Simulation summary

VSnS₄ (space group Imma, #74)
functional: DFT-PBEsol
bulk modulus B: 39 GPa

AuNi₃Sn₃ (space group Cm, #8)
functional: PET-OMat-S (machine-learned potential)
bulk modulus B: 104 GPa

YScIr (space group Pnma)
functional: DFT-PBEsol
bulk modulus B: 98 GPa

Sc₄Ag₂ZnGa (space group R3̄m, #166)
functional: DFT-PBEsol
bulk modulus B: 89 GPa

SrBiAsS₆ (space group P312, #149)
functional: PET-OMAD-S (machine-learned potential)
bulk modulus B: 44 GPa

BaSiO3 (space group R-3m)
functional: DFT-PBEsol
bulk modulus B: 147 GPa

Rh₂CuAl₈ (space group C2/m, #12)
functional: DFT-PBEsol
bulk modulus B: 127 GPa

RuNi2Pt2Pd (space group I-4m2)
functional: PET-OMat-S (machine-learned potential)
bulk modulus B: 216 GPa

Zn2OSe (space group I-42d)
functional: SevenNet-l3i5 (machine-learned potential)
bulk modulus B: 85 GPa

ScCo2Ga3 (space group Cmcm)
functional: DFT-PBEsol
bulk modulus B: 131 GPa

SrCaSi (space group P4/nmm)
functional: SevenNet-l3i5 (machine-learned potential)
bulk modulus B: 34 GPa

CoNiAs (space group Pnma)
functional: DFT-PBEsol
bulk modulus B: 202 GPa

AgAlSSe (space group Cc, #9)
functional: DFT-r2SCAN
bulk modulus B: 64 GPa

Sr₃Zn₂Sn₂ (space group Immm, #71)
functional: DFT-PBEsol
bulk modulus B: 38 GPa

CaTlTeI (space group R3m, #160)
functional: rVV10
bulk modulus B: 23 GPa

Pd₂₀AgAu₃ (space group I4/mmm, #139)
functional: EAM (force field)
bulk modulus B: 185 GPa

Sn4SiCGe4 (space group P1)
functional: PET-MAD-S 1.6 (machine-learned potential)
bulk modulus B: 68 GPa

CdHgZn3Te5 (space group Cm)
functional: DFT-PBEsol
bulk modulus B: 46 GPa

NiPt₃Cu₁₂ (space group Im3̄m, #229)
functional: PET-OMat-S (machine-learned potential)
bulk modulus B: 163 GPa

K₅RbAu₂Br₄ (space group C2, #5)
functional: MACE-MPA-0 (machine-learned potential)
bulk modulus B: 14 GPa

VMoNbS6 (space group Cm)
functional: rVV10
bulk modulus B: 54 GPa

YPd₇Si₂ (space group I4/mmm, #139)
functional: DFT-PBEsol
bulk modulus B: 167 GPa

Nb₂Ir₂In (space group P4/mbm, #127)
functional: PET-OMat-S (machine-learned potential)
bulk modulus B: 194 GPa

VZnCd₂Ga₃ (space group C2/m, #12)
functional: DFT-HSE06
bulk modulus B: 88 GPa

ZrGe₃O₈ (space group P2, #3)
functional: rigid-ion Morse (force field)
bulk modulus B: 267 GPa

K₄SrCd₃Bi₄ (space group I4̄2m, #121)
functional: DFT-r2SCAN
bulk modulus B: 20 GPa

MnFe₂Ni₃ (space group P4/nmm, #129)
functional: SevenNet-0 (machine-learned potential)
bulk modulus B: 118 GPa

TaTi₂Cr₃P₃ (space group Amm2, #38)
functional: DFT-r2SCAN
bulk modulus B: 232 GPa

Ba₂Zn₄SiGe₃O₁₄ (space group Pm, #6)
functional: MACE-MPA-0 (machine-learned potential)
bulk modulus B: 83 GPa

Mg₅Pd₄Sn (space group P4/mmm, #123)
functional: SevenNet-l3i5 (machine-learned potential)
bulk modulus B: 82 GPa

LaZnGe (space group Cmcm, #63)
functional: DFT-r2SCAN
bulk modulus B: 77 GPa

Ti₅RuFe₄ (space group P4/mmm, #123)
functional: DFT-r2SCAN
bulk modulus B: 210 GPa